DFT results

[r²SCAN] Mg2NiAg (Fm-3m), neutral Mg vacancy, 32-atom cell: mean outward relaxation of the nearest neighbours around the defect = -0.147 Å, max. displacement of host atoms = 0.286 Å
[r²SCAN] InGaPSb (Cm, monoclinic), neutral gallium monovacancy (next to 3 P and 1 Sb), periodic cell with 36 atoms: mean outward relaxation of the nearest neighbours around the defect = -0.076 Å, max. displacement of host atoms = 0.346 Å
[r²SCAN] Nb4WC2N3 (P-6m2, hexagonal), neutral tungsten monovacancy, periodic cell with 40 atoms: mean outward relaxation of the nearest neighbours around the defect = 0.121 Å, max. displacement of host atoms = 0.190 Å
[r²SCAN] In3Al2P4Sb (Cm, monoclinic), neutral aluminum monovacancy (next to 1 P and 3 Sb), periodic cell with 30 atoms: mean outward relaxation of the nearest neighbours around the defect = -0.320 Å, max. displacement of host atoms = 0.363 Å
[r²SCAN] ordered AlP0.5As0.5 (C2, monoclinic), neutral arsenic antisite on the aluminum site (next to 1 As and 3 P), periodic cell with 36 atoms: mean outward relaxation of the nearest neighbours around the defect = 0.132 Å, max. displacement of host atoms = 0.154 Å
[r²SCAN] InGaB2As4 (P1, triclinic), neutral gallium antisite on the arsenic site (next to 3 B), periodic cell with 32 atoms: mean outward relaxation of the nearest neighbours around the defect = 0.060 Å, max. displacement of host atoms = 0.136 Å
[r²SCAN] TaRu2Rh (P4/mmm), neutral Ta-on-Rh antisite, 32-atom cell: mean outward relaxation of the nearest neighbours around the defect = 0.034 Å, max. displacement of host atoms = 0.135 Å
[r²SCAN] Sc2AgAl2 (P4/mbm, tetragonal), neutral silver antisite on the scandium site, periodic cell with 30 atoms: mean outward relaxation of the nearest neighbours around the defect = -0.045 Å, max. displacement of host atoms = 0.230 Å
[GGA-PBEsol] PbCd2Hg2Se5 (P1), neutral Cd vacancy (site 2 of 2), 30-atom cell: mean outward relaxation of the nearest neighbours around the defect = -0.130 Å, max. displacement of host atoms = 0.258 Å
[HSE06] BaPtAs2O8 (C2/m, monoclinic), neutral oxygen monovacancy (site 3 of 3), periodic cell with 36 atoms: mean outward relaxation of the nearest neighbours around the defect = -0.445 Å, max. displacement of host atoms = 0.827 Å
[r²SCAN] W4MoO12 (I4/mmm), neutral W vacancy, 34-atom cell: mean outward relaxation of the nearest neighbours around the defect = 0.011 Å, max. displacement of host atoms = 3.141 Å
[r²SCAN] Pt5Zn3 (Cmmm, orthorhombic), neutral zinc antisite on the platinum site (site 1 of 3), periodic cell with 32 atoms: mean outward relaxation of the nearest neighbours around the defect = -0.014 Å, max. displacement of host atoms = 0.092 Å
[HSE06] CdSnSiO5 (C2/c, monoclinic), neutral silicon antisite on the tin site, periodic cell with 48 atoms: mean outward relaxation of the nearest neighbours around the defect = -0.216 Å, max. displacement of host atoms = 0.263 Å
[r²SCAN] NbCoP (P31m), neutral Co vacancy, 27-atom cell: mean outward relaxation of the nearest neighbours around the defect = -0.017 Å, max. displacement of host atoms = 0.136 Å
[r²SCAN] RaCdSbF (P4/nmm, tetragonal), neutral antimony antisite on the cadmium site, periodic cell with 32 atoms: mean outward relaxation of the nearest neighbours around the defect = 0.073 Å, max. displacement of host atoms = 0.136 Å
[r²SCAN] Hf3Co4Si4 (Immm, orthorhombic), neutral cobalt antisite on the silicon site (6-fold site), periodic cell with 33 atoms: mean outward relaxation of the nearest neighbours around the defect = 0.001 Å, max. displacement of host atoms = 0.146 Å
[r²SCAN] ScTiCu4Al2 (Fddd, orthorhombic), neutral copper monovacancy, periodic cell with 32 atoms: mean outward relaxation of the nearest neighbours around the defect = -0.021 Å, max. displacement of host atoms = 0.152 Å
[r²SCAN] Cs5KBi2 (P-6m2), neutral K vacancy, 32-atom cell: mean outward relaxation of the nearest neighbours around the defect = 0.163 Å, max. displacement of host atoms = 0.385 Å
[r2SCAN+D3(BJ)] TiMo3S6Te2 (P1), neutral Mo vacancy (site 3 of 3), 24-atom cell (remark: doubtful: the cell, or its vacuum, may be too small for this result): mean outward relaxation of the nearest neighbours around the defect = 0.098 Å, max. displacement of host atoms = 0.640 Å
[r²SCAN] L12 ScAl3 (Pm-3m), neutral Sc vacancy, 32-atom cell: mean outward relaxation of the nearest neighbours around the defect = -0.068 Å, max. displacement of host atoms = 0.068 Å
[r2SCAN+rVV10] TcF2Cl2 (Cmmm, orthorhombic), neutral technetium antisite on the chlorine site, periodic cell with 30 atoms: mean outward relaxation of the nearest neighbours around the defect = -0.376 Å, max. displacement of host atoms = 0.589 Å
[r²SCAN] SrZnBiSb (C2/m), neutral Sr vacancy, 32-atom cell: mean outward relaxation of the nearest neighbours around the defect = -0.040 Å, max. displacement of host atoms = 0.215 Å
[r²SCAN] KThCuS3 (Cmcm), neutral Cu vacancy, 36-atom cell: mean outward relaxation of the nearest neighbours around the defect = 0.192 Å, max. displacement of host atoms = 0.223 Å
[r²SCAN] Ba6IrPtAu2 (R3, rhombohedral), neutral gold monovacancy (site 1 of 2), periodic cell with 30 atoms: mean outward relaxation of the nearest neighbours around the defect = 0.021 Å, max. displacement of host atoms = 0.107 Å